Simulation summary

PBE+D3(BJ) run on monoclinic Hf3S4Se2 in Cm, No. 8, biaxial ε_∥ = +0.5%, (010) plane (remark: doubtful) finished: electron effective mass m* = 0.52 m0
r2SCAN run on zincblende beryllium sulfide, -3% uniaxial deformation along [001], cell otherwise fixed finished: electron effective mass m* = 0.37 m0